Within HSE06 hybrid DFT, W on Ga's site with added H near the interface of amorphous SiO2 on amorphous InGaZnO4 (2.7 Å into the amorphous InGaZnO4 from interface 1) (remark: one site in one model; this method missed its lab check) is found to have an a_iso (183W, atom with the most spin, q = 0) of -109.0 MHz.

W replacing Ga, plus added H, near the interface of an amorphous HfO2 layer on amorphous InGa3Zn2O8 (within non-crystalline InGa3Zn2O8, 1.5 Å from interface no. 1) was studied in HSE06 hybrid DFT (remark: one site in one model; this method missed its lab check), where its a_iso (183W, atom with the most spin, q = +3) equals -155.1 MHz.

an amorphous Al2O3/bixbyite In2O3(001) heterostructure containing a near-interface W_In center with extra H (in bixbyite In2O3, 0.9 Å from interface 1) was studied in HSE06 hybrid DFT (remark: one site in one model; the passivant doesn't stay bonded at the defect; its depth differs with its charge; this method missed its lab check), where its a_iso (183W, atom with the most spin, q = +2) equals -72.6 MHz.

W replacing Ga, plus added H, near the interface of an amorphous Al2O3 layer on amorphous InGa3Zn2O8 (within non-crystalline InGa3Zn2O8, 0.6 Å from interface no. 1) was studied in HSE06 hybrid DFT (remark: one site in one model; the passivant doesn't stay bonded at the defect; this method missed its lab check), where its a_iso (183W, atom with the most spin, q = +3) equals 756.8 MHz.